Calculated properties

compound; symmetry; case; functional; remark; result
TaSi2; #70; under +2.25% shear between [100] and [001]; SevenNet-0 (machine-learned potential); -; "strain energy 1.404 meV per atom; shearing stress 1.350 GPa"
2H-AlN; -; +1% [0001] uniaxial strain, lateral dimensions fixed; DFT (PBEsol); -; "strain energy 1.155 meV per atom; uniaxial stress (+ tensile, − compressive) 3.538 GPa"
Au2In2Sb; #164; -1.5% [11-20] uniaxial strain; PET-OMAD-S (machine-learned potential); -; "strain energy 0.306 meV per atom; uniaxial stress (+ tensile, − compressive) -0.225 GPa"
MgHfN2; #166; -1% [0001] uniaxial strain; rVV10; -; "strain energy 1.378 meV per atom; uniaxial stress (+ tensile, − compressive) -3.414 GPa"
B4N2PAs; #160; +0.8% [11-20] uniaxial strain; r2SCAN meta-GGA; -; "strain energy 0.494 meV per atom; uniaxial stress (+ tensile, − compressive) 2.169 GPa"
MgBi4O8; #2; +2% biaxial strain in (001), no Poisson relaxation; r²SCAN+D3(BJ)-ATM; -; "strain energy 8.237 meV per atom; average in-plane normal stress (+ tensile, − compressive) 4.175 GPa"
ScSeF; #12; (001)-plane biaxial strain: +2.25%; vdW-DF; -; "strain energy 5.927 meV per atom; average in-plane normal stress (+ tensile, − compressive) 2.135 GPa"
Ba4SiGeS4Se4; #6; +0.75% [010] uniaxial strain; DFT (PBEsol); -; "strain energy 0.276 meV per atom; uniaxial stress (+ tensile, − compressive) 0.416 GPa"
MgSnN2; #122; -2% [100] uniaxial strain; PET-MAD-S 1.6 (machine-learned potential); -; "strain energy 1.592 meV per atom; uniaxial stress (+ tensile, − compressive) -1.784 GPa"
LiLa2AuO2Se2; P-4m2; +1.6% biaxial strain in the (001) plane; DFT (PBEsol); -; "strain energy 3.863 meV per atom; average in-plane normal stress (+ tensile, − compressive) 2.035 GPa"
β-cristobalite SiO2; #122; +1.6% biaxial strain in (001), no Poisson relaxation; BEEF-vdW; -; "strain energy 0.825 meV per atom; average in-plane normal stress (+ tensile, − compressive) 0.844 GPa"
MoSSe; Cm; +1.5% biaxial strain in the (100) plane; CHGNet 0.3.0+D3(BJ) (machine-learned potential); -; "strain energy 6.203 meV per atom; average in-plane normal stress (+ tensile, − compressive) 3.367 GPa"
LaPtSbO6; #149; (0001)-plane biaxial strain: -0.8%; r2SCAN meta-GGA; -; "strain energy 1.447 meV per atom; average in-plane normal stress (+ tensile, − compressive) -2.086 GPa"
anhydrite (CaSO4); #63; +0.8% [100] uniaxial strain; DFT-LDA; -; "strain energy 0.370 meV per atom; uniaxial stress (+ tensile, − compressive) 1.157 GPa"
Mg2C3; C2/m; +3.6% uniaxial strain along [001], other dimensions held; DFT-LDA; -; "strain energy 7.282 meV per atom; uniaxial stress (+ tensile, − compressive) 6.035 GPa"
W2CrSe4Te2; #156; -3.6% [0001] uniaxial strain; LDA+U; "not the ground state; doubtful"; "strain energy 4.628 meV per atom; uniaxial stress (+ tensile, − compressive) -2.135 GPa"
In2Ga3As4Sb; #160; (0001)-plane biaxial strain: -2%; r2SCAN meta-GGA; -; "strain energy 8.733 meV per atom; average in-plane normal stress (+ tensile, − compressive) -2.734 GPa"
Ta6C5; #12; (001)-plane biaxial strain: +2%; SevenNet-l3i5 (machine-learned potential); -; "strain energy 9.995 meV per atom; average in-plane normal stress (+ tensile, − compressive) 6.547 GPa"
CN; Pnnm; -3% biaxial strain in the (010) plane; r2SCAN meta-GGA; -; "strain energy 37.84 meV per atom; average in-plane normal stress (+ tensile, − compressive) -34.17 GPa"
Mg2ZnO3; #129; +3% [100] uniaxial strain, lateral dimensions fixed; PET-OMat-S (machine-learned potential); -; "strain energy 7.654 meV per atom; uniaxial stress (+ tensile, − compressive) 8.131 GPa"
Mg2Si; Fm-3m; +3% biaxial strain in the (110) plane, other dimensions held; DFT (PBEsol); -; "strain energy 15.69 meV per atom; average in-plane normal stress (+ tensile, − compressive) 3.710 GPa"
zinc-blende AlP; -; (111)-plane biaxial strain: -3%; DFT (PBEsol); -; "strain energy 22.39 meV per atom; average in-plane normal stress (+ tensile, − compressive) -6.039 GPa"
In2Ga2Se3Te; #8; (100)-plane biaxial strain: +2%; r²SCAN+rVV10; -; "strain energy 6.505 meV per atom; average in-plane normal stress (+ tensile, − compressive) 1.776 GPa"
AlBN2; #115; (110)-plane biaxial strain: +1.5%; DFT (PBEsol); -; "strain energy 4.841 meV per atom; average in-plane normal stress (+ tensile, − compressive) 6.462 GPa"
Ba2ZnTe2F2; #115; under +2.25% shear between [001] and [100]; SevenNet-0 (machine-learned potential); -; "strain energy 0.867 meV per atom; shearing stress 0.450 GPa"
Al2AsSb; P3m1; +1% biaxial strain in the (0001) plane, other dimensions held; DFT (PBEsol); -; "strain energy 2.316 meV per atom; average in-plane normal stress (+ tensile, − compressive) 1.422 GPa"
C; Fd-3m; +2.4% biaxial strain in the (110) plane, other dimensions held; MS0; -; "strain energy 24.65 meV per atom; average in-plane normal stress (+ tensile, − compressive) 28.63 GPa"
B3N2P; I-4m2; -1.5% biaxial strain in the (110) plane; GAM; -; "strain energy 7.449 meV per atom; average in-plane normal stress (+ tensile, − compressive) -10.01 GPa"
CuInTe2; I-42d; -1.5% biaxial strain in the (110) plane, other dimensions held; r2SCAN meta-GGA; -; "strain energy 5.104 meV per atom; average in-plane normal stress (+ tensile, − compressive) -1.858 GPa"
Cs3Ag2Cl2Br3; #139; -2% [110] uniaxial strain; DFT (PBEsol); -; "strain energy 1.647 meV per atom; uniaxial stress (+ tensile, − compressive) -0.765 GPa"
ScInAl2N4; R3m; +1% biaxial strain in the (0001) plane; GAM; -; "strain energy 2.611 meV per atom; average in-plane normal stress (+ tensile, − compressive) 4.470 GPa"
Si4C3Ge; Pmm2; +2% biaxial strain in the (001) plane, other dimensions held; HSE06 hybrid DFT; doubtful; strain energy 11.95 meV per atom